Computed values

Calculations on CN adlayer on Al-terminated RuAl(100) (slab area 1.07 × 10⁻¹⁴ cm² per cell) with RPBE//rev-vdW-DF2 (remark: not checked against measurements; the surface itself rearranges; may be far too high, as forms that rebuild the surface were set aside) yield a mean formation energy per adsorbate (10.2 per nm², against CH4(g), NH3(g) and H2(g)) of 2.99 eV.
Calculations on a lone O2 molecule on substrate-free graphene with a C6 ring vacancy whose 6 perimeter carbon sites are occupied by nitrogen (in the physisorbed state) with RPBE-D3(0) on r²SCAN+rVV10 geometries yield a net spin moment of 2 μB.
With transition-state theory on CCSD(T)//PBE0-D3(BJ), we obtain for the gas-phase reaction Mg(NEt2)2 → MgH(NEt2) + EtN=CHMe (remark: not checked against measurements; the saddle lies below the separated products) a log10 of the high-pressure rate constant in s⁻¹ (200 °C) of -1.1, a log10 of the high-pressure rate constant in s⁻¹ (300 °C) of 1.5 and a log10 of the high-pressure rate constant in s⁻¹ (400 °C) of 3.3.
With PBE0-D3(BJ)//ωB97X-D3(BJ), we obtain for the gas-phase dissociative electron attachment e⁻ + SnH2Et → SnH2⁻ + C2H5 (remark: not checked against measurements) a thermochemical threshold energy at 0 K of 0.33 eV.